First-principles data

rev-vdW-DF2 gives cubic LiRhIn2 (space group #225) a calculated VBM–CBM gap of 0.0 eV.
PBE0 gives tetragonal ordered Ga0.5Al0.5Sb (space group #115) a calculated VBM–CBM gap of 1.6 eV.
Measurements on unstrained ZnS (zincblende, F-43m) find a band gap of 3.54 eV (300 K, direct). GW (G0W0@PBE) gives cubic zinc(II) sulfide (-3% biaxial strain in the (001) plane) a calculated VBM–CBM gap of 3.4 eV.
Experimentally, unstrained CaSe (NaCl type, Fm-3m) has a band gap of 3.85 eV (single crystal, 2 K, indirect, X conduction band to Gamma valence band). DFT-PBEsol gives NaCl-type calcium selenide (+2% biaxial strain in the (001) plane) a calculated VBM–CBM gap of 1.9 eV.